DFT results

According to PBE+D3(BJ), GeAsSe (Pnna) has an electron effective mass m* of 0.43 m_0.

According to r2SCAN meta-GGA, YNaSeS (Cm, no. 8) (remark: doubtful) has an electron effective mass m* of 0.54 m_0.

According to DFT (PBE), AlInGaScO6 (Cm, no. 8) has an electron effective mass m* of 0.33 m_0.

At the r²SCAN+D3(BJ) level, an atomically thin sheet of ordered W0.5Mo0.5SSe (Cm, no. 8) (2-layer) shows an electron effective mass m* of 0.46 m_0.

At the DFT (PBEsol) level, ordered Si3Sn1.5Ge0.5C (P3, no. 143) (remark: doubtful) shows an electron effective mass m* of 0.35 m_0.

According to PBE+D4, an atomically thin sheet of ordered InTe0.5Se0.5 (R3m, no. 160) (2-layer) has an electron effective mass m* of 0.14 m_0.

According to DFT (PBEsol), ordered GeSe0.5S1.5 (P1, no. 1) has an electron effective mass m* of 1.02 m_0.

According to optB88-vdW, GeBiSbTe4 (R3m, no. 160) has an electron effective mass m* of 0.17 m_0.

At the DFT-LDA level, copper iodide (CuI) (P3m1, no. 156) shows an electron effective mass m* of 0.19 m_0. As measured, CuI (F-43m) has an electron mass of 0.33 m_e (from emission band temperature shift, exciton-electron collision emission).

According to DFT (PBE), ordered Al0.2In0.6Ga0.2P (Pm, no. 6) has an electron effective mass m* of 0.09 m_0.

At the rev-vdW-DF2 level, a sheet of PbI2 (Cmce) (1 layer) shows an electron effective mass m* of 0.26 m_0.

According to DFT (PBEsol), Ta2YLaO8 (C2, no. 5) has an electron effective mass m* of 1.32 m_0.

At the r2SCAN meta-GGA level, a sheet of Ga8Se5TeS2 shows an electron effective mass m* of 0.23 m_0.

At the DFT (PBE) level, Li2Zn2AsP (P-4m2) shows an electron effective mass m* of 0.10 m_0.

According to DFT (PBEsol), Li4H8O4I3Cl (Pm) has an electron effective mass m* of 0.34 m_0.

At the r2SCAN meta-GGA level, yttrium niobate (YNbO4) (P21, no. 4) shows an electron effective mass m* of 1.77 m_0.

According to PBEsol+D3(BJ), ordered CdTe0.5S0.5 (P-4m2, no. 115) has an electron effective mass m* of 0.08 m_0.

According to DFT (PBEsol), GeHfSiN4 (Pm, no. 6) has an electron effective mass m* of 0.54 m_0.

According to DFT-LDA, W3Te5S (Cm, no. 8) has an electron effective mass m* of 0.87 m_0.

At the PBE+D3 level, Hg2GeO4 (Fddd, no. 70) shows an electron effective mass m* of 0.44 m_0.

According to DFT-LDA, an atomically thin sheet of 3R-tungsten disulfide (2-layer) has an electron effective mass m* of 0.62 m_0.

According to RPBE, ordered HfGe0.5Si0.5O4 (C2/m, no. 12) has an electron effective mass m* of 0.38 m_0.

At the AM05 level, ordered AlP0.5As0.5 (R3m, no. 160) shows an electron effective mass m* of 0.32 m_0.

According to DFT-LDA, ordered Sc0.6In0.4N (Immm, no. 71) (remark: doubtful) has an electron effective mass m* of 0.46 m_0.